crystal	case	theory	remark	result
the reaction CH3C(NH)NH2* → CH3C(N)NH2* + H* on Co(0001)	-	harmonic transition-state theory on r2SCAN+rVV10//rev-vdW-DF2	the same calculation in rev-vdW-DF2 missed its lab check on barriers	log10(k<sub>1</sub>/s⁻¹), forward step, T = 200 °C 5.1; log10(k<sub>1</sub>/s⁻¹), forward step, T = 300 °C 6.6; log10(k<sub>1</sub>/s⁻¹), forward step, T = 400 °C 7.6; log10 k<sub>b</sub> (s⁻¹ per site, unit coverages) at 300 °C -2.3; log₁₀ of the surface reaction probability per collision from the gas phase at 300 °C 0.0
reaction Ru(C6H6)(chd)* → Ru(cyclo[CCHCHCHCHCH])(chd)* + H* on Ru(10-15)	chd: 1,3-cyclohexadiene	harmonic transition-state theory on RPBE//rev-vdW-DF2	-	log10(k<sub>1</sub>/s⁻¹), forward step, T = 200 °C 11.2; log10(k<sub>1</sub>/s⁻¹), forward step, T = 300 °C 11.6; log10(k<sub>1</sub>/s⁻¹), forward step, T = 400 °C 11.8; log10 k<sub>b</sub> (s⁻¹ per site, unit coverages) at 300 °C -6.0; log₁₀ of the surface reaction probability per collision from the gas phase at 300 °C 0.0
elementary step C<sub>2</sub>H<sub>2</sub>* + * → CHC* + H* on Cu(111)	-	harmonic transition-state theory on optB88-vdW//rev-vdW-DF2	the same calculation in rev-vdW-DF2 missed its lab check on barriers	log10(k<sub>1</sub>/s⁻¹), forward step, T = 200 °C -3.1; log10(k<sub>1</sub>/s⁻¹), forward step, T = 300 °C -0.1; log10(k<sub>1</sub>/s⁻¹), forward step, T = 400 °C 1.9; log10 k<sub>b</sub> (s⁻¹ per site, unit coverages) at 300 °C 4.1; log₁₀ of the surface reaction probability per collision from the gas phase at 300 °C -5.5
the reaction WF4* → WF3* + F* on W(110)	-	harmonic transition-state theory on r2SCAN+rVV10//rev-vdW-DF2	the same calculation in rev-vdW-DF2 missed its lab check on barriers	log10(k<sub>1</sub>/s⁻¹), forward step, T = 200 °C 5.1; log10(k<sub>1</sub>/s⁻¹), forward step, T = 300 °C 6.5; log10(k<sub>1</sub>/s⁻¹), forward step, T = 400 °C 7.4; log10 k<sub>b</sub> (s⁻¹ per site, unit coverages) at 300 °C 4.0; log₁₀ of the surface reaction probability per collision from the gas phase at 300 °C 0.0
*SiH<sub>3</sub>N(CH<sub>3</sub>)<sub>2</sub> → *N(CH<sub>3</sub>)<sub>2</sub> + *SiH<sub>3</sub> on the Si-terminated (112) facet of tetragonal-phase WSi<sub>2</sub>	-	harmonic transition-state theory on r2SCAN+rVV10//rev-vdW-DF2	the same calculation in rev-vdW-DF2 missed its lab check on barriers	log10(k<sub>1</sub>/s⁻¹), forward step, T = 200 °C 5.3; log10(k<sub>1</sub>/s⁻¹), forward step, T = 300 °C 6.6; log10(k<sub>1</sub>/s⁻¹), forward step, T = 400 °C 7.4; log10 k<sub>b</sub> (s⁻¹ per site, unit coverages) at 300 °C -1.3; log₁₀ of the surface reaction probability per collision from the gas phase at 300 °C -0.2
CH<sub>3</sub>C(C)CH* → CH<sub>3</sub>CC* + CH* on Al/Co-terminated CoAl(110)	-	harmonic transition-state theory on RPBE//rev-vdW-DF2	-	log10(k<sub>1</sub>/s⁻¹), forward step, T = 200 °C 6.7; log10(k<sub>1</sub>/s⁻¹), forward step, T = 300 °C 7.8; log10(k<sub>1</sub>/s⁻¹), forward step, T = 400 °C 8.6; log10 k<sub>b</sub> (s⁻¹ per site, unit coverages) at 300 °C 1.5
reaction Ni(CH3N(CH3)CH2C(CH3)O)(dmap)* → Ni(dmap)* + CH3N(CH3)CH2C(CH3)O* on Ni-terminated δ-Ni2Si(100) (axes b < a < c)	dmap: 1-dimethylamino-2-propoxide	harmonic transition-state theory on RPBE//rev-vdW-DF2	the surface itself rearranges; the barrier may be too low, as DFT didn't follow the whole path; the barrier may be far too high, as the path may not begin at the reactant's lowest pose	log10(k<sub>1</sub>/s⁻¹), forward step, T = 200 °C 11.1; log10(k<sub>1</sub>/s⁻¹), forward step, T = 300 °C 11.4; log10(k<sub>1</sub>/s⁻¹), forward step, T = 400 °C 11.6; log10 k<sub>b</sub> (s⁻¹ per site, unit coverages) at 300 °C 1.0
splitting of Al(CH<sub>3</sub>)Cl* into AlCl* and CH<sub>3</sub>* on the RuAl(100) surface with aluminum as the outermost layer	-	harmonic transition-state theory on RPBE//rev-vdW-DF2	-	log10(k<sub>1</sub>/s⁻¹), forward step, T = 200 °C 4.7; log10(k<sub>1</sub>/s⁻¹), forward step, T = 300 °C 6.1; log10(k<sub>1</sub>/s⁻¹), forward step, T = 400 °C 7.1; log10 k<sub>b</sub> (s⁻¹ per site, unit coverages) at 300 °C 8.3
reaction Si2H6* + I* → SiH3SiH2* + HI* on Si-terminated ZrSi2(021) (axes c < a < b)	-	harmonic transition-state theory on r2SCAN+rVV10//rev-vdW-DF2	the same calculation in rev-vdW-DF2 missed its lab check on barriers; a pose with a barely broken bond is lower; the path may rise further; only an estimate, as no saddle converged	common logarithm of the rate constant of the forward reaction in s⁻¹ per site, at 200 °C and unit coverages 0.2; common logarithm of the rate constant of the forward reaction in s⁻¹ per site, at 300 °C and unit coverages 2.3; common logarithm of the rate constant of the forward reaction in s⁻¹ per site, at 400 °C and unit coverages 3.8
C<sub>2</sub>H<sub>4</sub>(ads) → CH<sub>2</sub>CH(ads) + H(ads) on Rh(111) at a CH<sub>3</sub>C precoverage of 6.0 nm⁻²	supercell area of 1.01 nm²	harmonic transition-state theory on optB88-vdW//rev-vdW-DF2	the same calculation in rev-vdW-DF2 missed its lab check on clean surfaces' barriers	log10(k<sub>1</sub>/s⁻¹), forward step, T = 200 °C 6.5; log10(k<sub>1</sub>/s⁻¹), forward step, T = 300 °C 7.5; log10(k<sub>1</sub>/s⁻¹), forward step, T = 400 °C 8.3; log10 k<sub>b</sub> (s⁻¹ per site, unit coverages) at 300 °C 7.0
splitting of surface-bound Ta(CH<sub>3</sub>O)<sub>3</sub>(NH) into surface-bound Ta(CH<sub>3</sub>O)<sub>3</sub> and NH on the nitrogen-terminated (10-11) face of the epsilon phase of TaN	-	harmonic transition-state theory on rev-vdW-DF2	this method missed its lab check on barriers; the saddle has no imaginary mode on a rigid slab	log10(k<sub>1</sub>/s⁻¹), forward step, T = 200 °C 7.6; log10(k<sub>1</sub>/s⁻¹), forward step, T = 300 °C 8.6; log10(k<sub>1</sub>/s⁻¹), forward step, T = 400 °C 9.4; log10 k<sub>b</sub> (s⁻¹ per site, unit coverages) at 300 °C 7.4
reaction IrCp(CO)2* + O* → IrCp(CO)* + CO2* on Ir(211)	-	harmonic transition-state theory on r2SCAN+rVV10//rev-vdW-DF2	the same calculation in rev-vdW-DF2 missed its lab check on barriers; a pose with a barely broken bond is lower; a lower path, on which other bonds change too, may exist; only an estimate, as no saddle converged	common logarithm of the rate constant of the forward reaction in s⁻¹ per site, at 200 °C and unit coverages -8.3; common logarithm of the rate constant of the forward reaction in s⁻¹ per site, at 300 °C and unit coverages -4.7; common logarithm of the rate constant of the forward reaction in s⁻¹ per site, at 400 °C and unit coverages -2.1
Rh(CH<sub>2</sub>CHCH<sub>2</sub>)(CO)<sub>2</sub>_ad → Rh(CH<sub>2</sub>CCH<sub>2</sub>)(CO)<sub>2</sub>_ad + H_ad on RhSi(011) (MnP-type, Si-terminated, axes b < a < c)	-	harmonic transition-state theory on RPBE//rev-vdW-DF2	the barrier may be too low, as DFT didn't follow the whole path	log10(k<sub>1</sub>/s⁻¹), forward step, T = 200 °C -3.0; log10(k<sub>1</sub>/s⁻¹), forward step, T = 300 °C 0.0; log10(k<sub>1</sub>/s⁻¹), forward step, T = 400 °C 2.1; log10 k<sub>b</sub> (s⁻¹ per site, unit coverages) at 300 °C -2.3; log₁₀ of the surface reaction probability per collision from the gas phase at 300 °C -11.0
the reaction AlH3(N(CH3)3)* → AlH3* + N(CH3)3* on Al/Ni-terminated NiAl(110) precovered with 8.5 CO per nm²	0.94 nm² cell	harmonic transition-state theory on r2SCAN+rVV10//rev-vdW-DF2	the same calculation in rev-vdW-DF2 missed its lab check on clean surfaces' barriers; only an estimate, as no saddle converged; may be too fast, as any rise to the separated fragments isn't counted	log10(k<sub>1</sub>/s⁻¹), forward step, T = 200 °C -0.2; log10(k<sub>1</sub>/s⁻¹), forward step, T = 300 °C 2.4; log10(k<sub>1</sub>/s⁻¹), forward step, T = 400 °C 4.2; log10 of the probability of reaction per impinging gas molecule at 300 °C, provided the layer does not block it -7.9
reaction Mo((CH3)3CN)2(HN(CH3)2)N* → Mo((CH3)3CN)2N* + HN(CH3)2* on Mo/N-terminated β-Mo2N(001)	-	harmonic transition-state theory on r2SCAN+rVV10//rev-vdW-DF2	the same calculation in rev-vdW-DF2 missed its lab check on barriers; the program warned about an electronic state	log10(k<sub>1</sub>/s⁻¹), forward step, T = 200 °C 9.9; log10(k<sub>1</sub>/s⁻¹), forward step, T = 300 °C 10.3; log10(k<sub>1</sub>/s⁻¹), forward step, T = 400 °C 10.5; log10 k<sub>b</sub> (s⁻¹ per site, unit coverages) at 300 °C 3.0
the reaction AlH(CH3)2Cl* → AlH(CH3)2* + Cl* on Al-terminated Al3Ti(110)	-	harmonic transition-state theory on rev-vdW-DF2	this method missed its lab check on barriers	log10(k<sub>1</sub>/s⁻¹), forward step, T = 200 °C 10.6; log10(k<sub>1</sub>/s⁻¹), forward step, T = 300 °C 10.9; log10(k<sub>1</sub>/s⁻¹), forward step, T = 400 °C 11.2; log10 k<sub>b</sub> (s⁻¹ per site, unit coverages) at 300 °C 11.6
loss of one CH<sub>3</sub>C(CH<sub>2</sub>)CH<sub>3</sub> ligand from Ta(CH<sub>3</sub>C(CH<sub>2</sub>)CH<sub>3</sub>)(CH<sub>3</sub>)<sub>3</sub>Cl* to form Ta(CH<sub>3</sub>)<sub>3</sub>Cl* and CH<sub>3</sub>C(CH<sub>2</sub>)CH<sub>3</sub>* on aluminum-terminated Al<sub>3</sub>Ta(110)	-	harmonic transition-state theory on r2SCAN+rVV10//rev-vdW-DF2	the same calculation in rev-vdW-DF2 missed its lab check on barriers	log10(k<sub>1</sub>/s⁻¹), forward step, T = 200 °C 9.5; log10(k<sub>1</sub>/s⁻¹), forward step, T = 300 °C 10.2; log10(k<sub>1</sub>/s⁻¹), forward step, T = 400 °C 10.7; log10 k<sub>b</sub> (s⁻¹ per site, unit coverages) at 300 °C -2.5
CHCHCHC* → CCHCHC* + H* on Al/Ir-terminated IrAl(110)	-	harmonic transition-state theory on optB88-vdW//rev-vdW-DF2	the same calculation in rev-vdW-DF2 missed its lab check on barriers	log10(k<sub>1</sub>/s⁻¹), forward step, T = 200 °C 9.2; log10(k<sub>1</sub>/s⁻¹), forward step, T = 300 °C 9.9; log10(k<sub>1</sub>/s⁻¹), forward step, T = 400 °C 10.3; log10 k<sub>b</sub> (s⁻¹ per site, unit coverages) at 300 °C 6.7
splitting of chemisorbed SiBrI<sub>2</sub> into adsorbed SiI<sub>2</sub> and a bromine adatom on Si-terminated C54-type TiSi<sub>2</sub>(111)	-	harmonic transition-state theory on rev-vdW-DF2	this method missed its lab check on barriers	log10(k<sub>1</sub>/s⁻¹), forward step, T = 200 °C 10.9; log10(k<sub>1</sub>/s⁻¹), forward step, T = 300 °C 11.1; log10(k<sub>1</sub>/s⁻¹), forward step, T = 400 °C 11.3; log10 k<sub>b</sub> (s⁻¹ per site, unit coverages) at 300 °C 10.4
loss of one H from AlH<sub>2</sub>(N(CH<sub>3</sub>)<sub>2</sub>)* to form AlH(N(CH<sub>3</sub>)<sub>2</sub>)* and H* on molybdenum (110)	-	harmonic transition-state theory on rev-vdW-DF2	this method missed its lab check on barriers	log10(k<sub>1</sub>/s⁻¹), forward step, T = 200 °C 12.7; log10(k<sub>1</sub>/s⁻¹), forward step, T = 300 °C 12.7; log10(k<sub>1</sub>/s⁻¹), forward step, T = 400 °C 12.8; log₁₀ of the surface reaction probability per collision from the gas phase at 300 °C 0.0
the reaction CH3NHCHCH2* → CH3NHCCH2* + H* on Ni(111)	-	harmonic transition-state theory on optB88-vdW//rev-vdW-DF2	the same calculation in rev-vdW-DF2 missed its lab check on barriers	log10(k<sub>1</sub>/s⁻¹), forward step, T = 200 °C 7.1; log10(k<sub>1</sub>/s⁻¹), forward step, T = 300 °C 8.1; log10(k<sub>1</sub>/s⁻¹), forward step, T = 400 °C 8.9; log10 k<sub>b</sub> (s⁻¹ per site, unit coverages) at 300 °C 7.9; log₁₀ of the surface reaction probability per collision from the gas phase at 300 °C 0.0
surface step SiI<sub>2</sub>OC(CH<sub>3</sub>)(CHC(CH<sub>3</sub>)(O))* → SiIOC(CH<sub>3</sub>)(CHC(CH<sub>3</sub>)(O))* + I* on the Si-terminated CoSi<sub>2</sub>(111) surface	-	harmonic transition-state theory on optB88-vdW//rev-vdW-DF2	the same calculation in rev-vdW-DF2 missed its lab check on barriers	log10(k<sub>1</sub>/s⁻¹), forward step, T = 200 °C 11.8; log10(k<sub>1</sub>/s⁻¹), forward step, T = 300 °C 11.9; log10(k<sub>1</sub>/s⁻¹), forward step, T = 400 °C 11.9; log10 k<sub>b</sub> (s⁻¹ per site, unit coverages) at 300 °C 9.5
surface decomposition of SiHBr* to SiH* + Br* on the Si termination of TaSi<sub>2</sub>(10-12)	-	harmonic transition-state theory on optB88-vdW//rev-vdW-DF2	the same calculation in rev-vdW-DF2 missed its lab check on barriers; the surface itself rearranges	log10(k<sub>1</sub>/s⁻¹), forward step, T = 200 °C 6.5; log10(k<sub>1</sub>/s⁻¹), forward step, T = 300 °C 7.7; log10(k<sub>1</sub>/s⁻¹), forward step, T = 400 °C 8.5
the reaction Pt(MeCp)(CH3)* → Pt(CH3)* + (MeCp)* on Si-terminated PtSi(011) (axes b < a < c)	-	harmonic transition-state theory on RPBE//rev-vdW-DF2	the saddle has no imaginary mode on a rigid slab	log10(k<sub>1</sub>/s⁻¹), forward step, T = 200 °C 11.5; log10(k<sub>1</sub>/s⁻¹), forward step, T = 300 °C 11.8; log10(k<sub>1</sub>/s⁻¹), forward step, T = 400 °C 12.0; log10 k<sub>b</sub> (s⁻¹ per site, unit coverages) at 300 °C 5.5
CCHCHCC* dissociation into CHCHCC* and C* on the Al/Rh-terminated RhAl(110) surface	-	harmonic transition-state theory on r2SCAN+rVV10//rev-vdW-DF2	the same calculation in rev-vdW-DF2 missed its lab check on barriers; the barrier may be too low, as DFT didn't follow the whole path	log10(k<sub>1</sub>/s⁻¹), forward step, T = 200 °C -7.3; log10(k<sub>1</sub>/s⁻¹), forward step, T = 300 °C -3.7; log10(k<sub>1</sub>/s⁻¹), forward step, T = 400 °C -1.2; log10 k<sub>b</sub> (s⁻¹ per site, unit coverages) at 300 °C 5.6
loss of one I atom from adsorbed SiCl<sub>2</sub>I to the surface, forming SiCl<sub>2</sub>* and I*, on Si-terminated MoSi<sub>2</sub>(112) in the tetragonal phase	-	harmonic transition-state theory on rev-vdW-DF2	this method missed its lab check on barriers	log10(k<sub>1</sub>/s⁻¹), forward step, T = 200 °C 11.1; log10(k<sub>1</sub>/s⁻¹), forward step, T = 300 °C 11.3; log10(k<sub>1</sub>/s⁻¹), forward step, T = 400 °C 11.5; log10 k<sub>b</sub> (s⁻¹ per site, unit coverages) at 300 °C 7.8
reaction Ti(N(CH3)2)Cl2* → Ti(N(CH3)2)Cl* + Cl* on N/Ti-terminated TiN(100)	-	harmonic transition-state theory on rev-vdW-DF2	this method missed its lab check on barriers	log10(k<sub>1</sub>/s⁻¹), forward step, T = 200 °C 2.1; log10(k<sub>1</sub>/s⁻¹), forward step, T = 300 °C 4.0; log10(k<sub>1</sub>/s⁻¹), forward step, T = 400 °C 5.4; log10 k<sub>b</sub> (s⁻¹ per site, unit coverages) at 300 °C 9.9
the reaction CH2CH* → CH2C* + H* on Si-terminated Mo5Si3(110)	-	harmonic transition-state theory on rev-vdW-DF2	this method missed its lab check on barriers; the barrier may be too low, as DFT didn't follow the whole path	log10(k<sub>1</sub>/s⁻¹), forward step, T = 200 °C 6.4; log10(k<sub>1</sub>/s⁻¹), forward step, T = 300 °C 7.6; log10(k<sub>1</sub>/s⁻¹), forward step, T = 400 °C 8.4; log10 k<sub>b</sub> (s⁻¹ per site, unit coverages) at 300 °C 5.1
the reaction Hf(NH3)I3* → Hf(NH2)(HI)I2* on Hf/N-terminated HfN(100)	-	harmonic transition-state theory on rev-vdW-DF2	this method missed its lab check on barriers; the program warned about an electronic state	log10(k<sub>1</sub>/s⁻¹), forward step, T = 200 °C -2.2; log10(k<sub>1</sub>/s⁻¹), forward step, T = 300 °C 0.5; log10(k<sub>1</sub>/s⁻¹), forward step, T = 400 °C 2.4; log10 k<sub>r</sub> (s⁻¹) for the reverse reaction at 300 °C 6.7
SiH<sub>2</sub>I<sub>2</sub>* → SiH<sub>2</sub>I* + I* on Co/Si-terminated CoSi(100)	-	harmonic transition-state theory on rev-vdW-DF2	this method missed its lab check on barriers; an adsorbate has partly split; it probably has a faster way to split	log10(k<sub>1</sub>/s⁻¹), forward step, T = 200 °C 11.1; log10(k<sub>1</sub>/s⁻¹), forward step, T = 300 °C 11.3; log10(k<sub>1</sub>/s⁻¹), forward step, T = 400 °C 11.4
the reaction CNH2* → CNH* + H* on Si/Ti-terminated Ti5Si3(0001)	-	harmonic transition-state theory on RPBE//rev-vdW-DF2	its magnetic state may differ from rev-vdW-DF2's; the program warned about an electronic state; the barrier may be too low, as DFT didn't follow the whole path	log10(k<sub>1</sub>/s⁻¹), forward step, T = 200 °C 6.2; log10(k<sub>1</sub>/s⁻¹), forward step, T = 300 °C 7.5; log10(k<sub>1</sub>/s⁻¹), forward step, T = 400 °C 8.4; log10 k<sub>b</sub> (s⁻¹ per site, unit coverages) at 300 °C -4.1
reaction between adsorbed Al(CH<sub>3</sub>CH(CH<sub>2</sub>)CH<sub>3</sub>)3 and adsorbed CuCl that yields adsorbed Al(CH<sub>3</sub>CH(CH<sub>2</sub>)CH<sub>3</sub>)3Cl and an adsorbed Cu atom on the Al-terminated (001) surface of θ-CuAl<sub>2</sub>	-	harmonic transition-state theory on r2SCAN+rVV10//rev-vdW-DF2	the same calculation in rev-vdW-DF2 missed its lab check on barriers; only an estimate, as no saddle converged; further bonds break past the saddle	common logarithm of the rate constant of the forward reaction in s⁻¹ per site, at 200 °C and unit coverages 1.0; common logarithm of the rate constant of the forward reaction in s⁻¹ per site, at 300 °C and unit coverages 2.8; common logarithm of the rate constant of the forward reaction in s⁻¹ per site, at 400 °C and unit coverages 4.0